[r2SCAN] rhombohedral PbZnF6 in R-3: EFG tensor eigenvalue V_zz for Pb = -2.35 ×10²¹ V/m², EFG asymmetry parameter η at the Pb site = 0.00, EFG tensor eigenvalue V_zz for Zn = -0.76 ×10²¹ V/m², EFG asymmetry parameter η at the Zn site = 0.00, Zn quadrupolar coupling magnitude = 2.26 MHz, highest NQR transition frequency for Zn = 0.677 MHz
[r2SCAN+rVV10] monoclinic TlSb in C2/m: average QTAIM charge of Tl = 0.25 e, average QTAIM charge of Sb = -0.25 e